At the r2SCAN+U level, cubic VNpF6 (space group Fm-3m) shows a total magnetic moment per atom of 0.8 μ_B/atom.